Q: What does r²SCAN+rVV10 give for wurtzite GaN with Zn on 8.33% of the cation sites and Si on 8.33% of the cation sites ((0001) film at +2% biaxial strain, one quasi-random Ga40Zn4Si4N48 cell, lowest unconstrained path found for polarization reversal in 48 formula units) (remark: not checked against measurements)?
A: The switching barrier Eb is 99.6 meV per formula unit.

Q: What does DFT (PBEsol) give for polar orthorhombic (Pca21) Hf0.5Zr0.5O2 with Sr on 6.25% of the cation sites and compensating vacancies on 3.12% of the O sites ((111) film at -2% biaxial strain, one quasi-random Hf15Zr15Sr2O62 cell, uniform polarization reversal with the polar and spacer layers swapping roles) (remark: not checked against measurements)?
A: The switching barrier Eb is 66.8 meV per formula unit, the ΔE(reversed − initial), same dopant site occupancy is 64.8 meV per formula unit and the Ps along c (ΔP/2) is 46.4 μC/cm².

Q: What does DFT (PBEsol) give for the polar Pca2₁ phase of ZrO2 with 12.5 cat.% Sc and compensating vacancies on 3.12% of O sites ((001) epitaxial film, biaxial strain of +2%, alloy modelled by one Zr28Sc4O62 SQS, spatially uniform switching by oxygen transit through the metal planes, via Pbcm) (remark: not checked against measurements; the polar phase is strongly distorted)?
A: The switching barrier Eb is 167.2 meV per formula unit, the ΔE(reversed − initial), same dopant site occupancy is 10.7 meV per formula unit and the Ps along c (ΔP/2) is 79.1 μC/cm².

Q: What does DFT (LDA) give for wurtzite GaN with Cr on 8.33% of the cation sites (stress-free, one quasi-random Ga44Cr4N48 cell, uniform polarization reversal through the layered hexagonal structure) (remark: not checked against measurements)?
A: The switching barrier Eb is 411.0 meV per formula unit and the ΔE(reversed − initial), same dopant site occupancy is 0.0 meV per formula unit.

Task: estimate the r²SCAN+rVV10 result for wurtzite GaN with Mg on 8.33% of the cation sites and Si on 8.33% of the cation sites ((0001) film at +2% biaxial strain, one quasi-random Ga40Mg4Si4N48 cell, lowest unconstrained path found for polarization reversal in 48 formula units) (remark: not checked against measurements).
Answer: switching barrier Eb 97.6 meV per formula unit

Q: What does DFT (LDA) give for polar orthorhombic Hf0.5Zr0.5O2 (space group Pca2_1) with 6.25% of the cations replaced by Al and 3.12% by W (no applied stress, one quasirandom Zr15Hf14Al2WO64 supercell, single-domain homogeneous reversal by way of the T phase (P4_2/nmc)) (remark: not checked against measurements; the tetragonal structure is distorted)?
A: The switching barrier Eb is 36.4 meV per formula unit, the ΔE(reversed − initial), same dopant site occupancy is 10.6 meV per formula unit and the Ps along c (ΔP/2) is 52.0 μC/cm².

Task: estimate the HSE06 on r²SCAN+rVV10 geometries result for polar orthorhombic (Pca21) Hf0.5Zr0.5O2 with Gd on 12.5% of the cation sites and compensating vacancies on 3.12% of the O sites ((001) film at -2% biaxial strain, one quasi-random Hf14Zr14Gd4O62 cell, uniform polarization reversal with oxygen crossing the cation planes, through Pbcm) (remark: not checked against measurements).
Answer: switching barrier Eb 194.3 meV per formula unit

Q: What does DFT (r2SCAN) give for polar orthorhombic HfO2 (space group Pca2_1) with 3.12% of the cations replaced by Al and 3.12% by V (zero stress, single Hf30AlVO64 SQS, homogeneous polarization switching via Pbcm, O ions crossing the cation planes) (remark: not checked against measurements)?
A: The switching barrier Eb is 171.5 meV per formula unit, the ΔE(reversed − initial), same dopant site occupancy is -3.5 meV per formula unit and the Ps along c (ΔP/2) is 77.0 μC/cm².

Q: What does HSE06 on r²SCAN+rVV10 geometries give for gallium- and gadolinium-codoped wurtzite AlN, with 12.5% and 12.5% of cation sites occupied, respectively (stress-free, single Al36Ga6Gd6N48 special quasirandom structure, collective polarization reversal through the hexagonal-BN-like intermediate) (remark: not checked against measurements)?
A: The switching barrier Eb is 263.4 meV per formula unit.

Q: What does r²SCAN+rVV10 give for polar orthorhombic Hf0.5Zr0.5O2 (space group Pca2_1) with 3.12% of the cations replaced by Ge and 3.12% by Ce (stress-free boundary conditions, one quasirandom Hf15Zr15GeCeO64 simulation cell, whole-cell polarization switching that swaps polar and spacer layers) (remark: not checked against measurements; another path to the same state is lower)?
A: The switching barrier Eb is 77.6 meV per formula unit.

Task: estimate the DFT (r2SCAN) result for calcium- and titanium-codoped wurtzite Al0.67Sc0.33N, with 4.17% and 4.17% of cation sites occupied, respectively (stress-free, single Al28Sc16Ti2Ca2N48 special quasirandom structure, collective polarization reversal through the hexagonal-BN-like intermediate) (remark: not checked against measurements; probably an upper bound).
Answer: switching barrier Eb 75.7 meV per formula unit

Q: What does r²SCAN+rVV10 give for strontium- and germanium-codoped wurtzite GaN, with 4.17% and 4.17% of cation sites occupied, respectively (zero stress, single Ga44Sr2Ge2N48 SQS, lowest-energy unconstrained switching path found, 48 f.u. reversed) (remark: not checked against measurements)?
A: The switching barrier Eb is 108.4 meV per formula unit.